Calculated properties

formula; space group; case; method; remark; result
amorphous Ga-Zn oxide (Ga:Zn = 1:2); -; "O atom (of a hydroxyl; neighbours Zn at 2.05 Å (which has 4 O), Ga at 2.19 Å (5 O), Zn at 2.19 Å (5 O); H at 0.968 Å; 0.97 Å from the defect) at interstitial H (charge -1; as a hydroxyl; nearest metals Zn at 2.5 Å, Zn at 2.6 Å, Ga at 2.7 Å, Zn at 2.7 Å and Ga at 2.7 Å)"; r²SCAN ΔSCF; "a learned potential made the glass; metals trap two of the electrons, and in HSE06 such forms are almost never as stable as charge +1; includes a lasting rearrangement of the glass; without the cell's charged background, about 0.2 eV higher per unit of positive charge"; O 1s core-level binding energy shift relative to the O average in the defect-free film 1.34 eV
Mo₅Si₃; I4/mcm; W₅Si₃-type crystal, [100] tensile test, cell otherwise free to relax; r2SCAN; -; "interatomic distance of the most elongated Mo-Si neighbor pair at 12.5% strain in tension 2.853 Å; interatomic distance of the most elongated Mo-Si neighbor pair at 15% strain in tension 2.928 Å; interatomic distance of the most elongated Mo-Si neighbor pair at 17.5% strain in tension 3.007 Å; interatomic distance of the most elongated Mo-Si neighbor pair at 20% strain in tension 3.090 Å; interatomic distance of the most elongated Mo-Si neighbor pair at 22.5% strain in tension 3.175 Å"
bare Ir(111); -; "band of the bend of CH bonded to two C, Ir and Pt (mixed with the C-C stretch of CH bonded to two C, Ir and Pt; C-C stretch of C bonded to three C and Pt; the highest in wavenumber of 5 such; one mode per cell) at the reacting site after the step Pt(MeCp)Me3 → C9H15Pt* + H* (Pt(MeCp)Me3 dissociates at a C-H bond of the ring's methyl), 1.0 nm² cell"; r²SCAN+rVV10; "such values missed their lab check in r2SCAN+rVV10; the product may have lower forms"; "harmonic vibrational wavenumber ν̃ 1300 cm⁻¹; harmonic wavenumber after deuteration (H → D) 1251 cm⁻¹"
bare Ru(0001) surface; -; etch step CHF3(g) → CHF2 (on 2 Ru) + F (on 1 Ru) (CHF3 breaking its C-F bond), 1.01 nm^2 surface supercell; rev-vdW-DF2//r²SCAN+rVV10; "not checked against measurements; a lower path may exist; its electronic state is in doubt"; "reaction barrier with respect to the adsorbed reactant 1.60 eV; TS energy relative to separated reactants 1.46 eV; Eb,rev 2.00 eV; effective activation energy Ea,eff (largest uphill climb from any state to a later one) 1.60 eV"
an As dangling bond (backed by three Ga) with added F near the interface of HfO2 on GaAs(110); -; 1.1 Å into the GaAs from interface 2, the lower (110) face of GaAs against HfO2; HSE06; "one site in one model; the passivant doesn't stay bonded at the defect; the defect moves or rebonds away from this site; its depth differs with its charge"; "spin-only total magnetic moment of the supercell, charge state -2 0.00 μ_B; nearest-neighbor distance of the F atom, to Hf, charge state -2 2.076 Å; q_IAO(F), charge state -2 -0.52 e"
the gas-phase protolysis Ir(CH3O)2F4 + CH3OH → Ir(CH3O)3F3 + HF; -; -; transition-state theory with Eckart tunneling on ωB97M-V//ωB97X-D3(BJ); "this method missed its lab check on rates; strong spin-orbit coupling is left out"; "log10 P_rxn (per collision, T = 100 °C, high-pressure limit) -19.3; log10 P_rxn (per collision, T = 200 °C, high-pressure limit) -16.2; log10 P_rxn (per collision, T = 300 °C, high-pressure limit) -14.1; log10 P_rxn (per collision, T = 400 °C, high-pressure limit) -12.6"
gaseous Fe(NO)2; -; name: dinitrosyliron; G0W0@ωB97X-D3(BJ)//ωB97X-D3(BJ); "not checked against measurements; spin-contaminated"; "EB of occupied level 1 (numbered from the HOMO, degenerate levels grouped) 8.6 eV; EB of occupied level 2 (numbered from the HOMO, degenerate levels grouped) 8.8 eV; EB of occupied level 3 (numbered from the HOMO, degenerate levels grouped) 9.7 eV; EB of occupied level 4 (numbered from the HOMO, degenerate levels grouped) 11.0 eV; EB of occupied level 5 (numbered from the HOMO, degenerate levels grouped) 11.1 eV; EB of occupied level 6 (numbered from the HOMO, degenerate levels grouped) 11.8 eV"
aqueous cleavage of the Si-N bond of SiCl(OH)2-NHSiH3 (a cluster model of nitride with leftover Cl) by water (helped by NH3); -; 3 added explicit waters, c(etchant) = 1 mol/L, along the associative path; LC-ωPBE-D3(BJ)/SMD//B3LYP-D4; this method missed its lab check; free energy of the product complex with respect to the isolated reactants at 25 °C -24.2 kJ mol⁻¹
N₃Nb₄; I4/mmm; migration of the oxygen interstitial, kick-out configuration with O in place of N at the energy minimum, transport in the fastest direction, lying within the (001) plane; r²SCAN+rVV10 + harmonic transition-state theory on rescaled r²SCAN geometries and vibrations; "not checked against measurements; the lowest interstitial has a host atom off its site, which may take a high barrier to reach; in the undisturbed crystal it would dissolve less, bind to vacancies more strongly and perhaps move faster; one saddle of the network is mostly a move of host atoms, with an assumed prefactor; a lower path may have been missed; reaching this path from the most stable site may cost more"; "base-10 logarithm of the diffusivity D (m²/s) at 100 °C -52.5; base-10 logarithm of the diffusivity D (m²/s) at 400 °C -32.0; base-10 logarithm of the diffusivity D (m²/s) at 800 °C -22.5; Arrhenius activation energy Ea of diffusion at 400 °C 3.41 eV; log10 D0 (D0 in m²/s, T = 400 °C) -6.5"
non-crystalline In-Ga oxide of metal composition In:Ga = 1:2; -; O atom (neighbours Ga at 1.83 Å (which has 4 O), In at 2.06 Å (5 O), In at 2.15 Å (5 O)), quenched sample no. 5, free of defects, convolved with a 1 eV broadening function, energies calibrated on the observed peak of ZnO; r²SCAN with half a core hole; "such values missed their lab check; a learned potential made the glass"; "O K-edge onset energy (σ = 0.25 Mb) 531.92 eV; normalized first moment of the O K-edge XAS spectrum over 528–548 eV 538.83 eV; energy position of peak 1 of 5 in the O K-edge X-ray absorption near-edge structure 533.6 eV; O K-edge absorption peak energy (2nd of 5 peaks) 536.5 eV; energy of the 3rd of 5 peaks in the O K-edge XAS spectrum 539.9 eV; energy position of peak 4 of 5 in the O K-edge X-ray absorption near-edge structure 544.2 eV"
3C-CSi; -; boron at the carbon position adjacent to boron at the silicon position, 3C polytype, charge +1, C3v symmetry, local vibrational mode: the highest of 2, degenerate, in a phonon gap; r2SCAN; may depend on the cell's size and k-points; lower of the kinetic energy distribution (KED) fractions for the 2 carbon atoms 1.65 Å from the defect's boron 0.04
surface reaction SiBr₃N(CH₃)₂* → N(CH₃)₂* + SiBr₃* on tetragonal MoSi₂(110) (Mo/Si termination); -; -; RPBE//rev-vdW-DF2; only an estimate, as no saddle converged; transition-state level on the energy profile, with the gas-phase reactant as zero 0.50 eV